First-principles data

With HSE06@PBE, we obtain for a two-dimensional crystal of WMoSe3Te a calculated bandgap energy of 1.73 eV.